Task: estimate the r2SCAN on HSE06 geometries result for the complex formed by a S dopant on a N site and a B vacancy defect in cubic BN (charge -1, spin 1/2, about C3v symmetry, nucleus: B with 4 N at 1.51 to 1.60 Å, 3.52 Å from the atom with the most spin, mean of 3 alike).
Answer: boron-11 quadrupole coupling constant (QCC) -0.81 MHz and spin density integrated over the atom's Voronoi cell 0.007 electrons